Simulation summary

formula	symmetry	system	method	strain normal to the (110) plane [%]
InLiO	P4/mmm	+4.5% biaxial strain parallel to (110)	DFT-PBEsol	-4.727
Cd3Hg2Se5	I-4m2	-3.6% biaxial strain parallel to (110)	DFT-PBEsol	5.123
NaBiSSe	I41md	-1% biaxial strain parallel to (110)	DFT-PBE	0.719
In2PAs	P-4m2	-0.8% biaxial strain in the (110) plane	DFT-PBEsol	0.886
HfZrNbN3	I4mm	-2% biaxial strain parallel to (110)	DFT-r2SCAN	0.855
CaMnBi2	P4/nmm	-2% biaxial strain parallel to (110)	DFT-PBEsol	0.950
K2NiF4-type Ba2SnO4	-	+3% biaxial strain parallel to (110)	DFT-PBEsol	-2.008
ZrWTe8	P422	+1% biaxial strain parallel to (110)	DFT-PBEsol	-0.449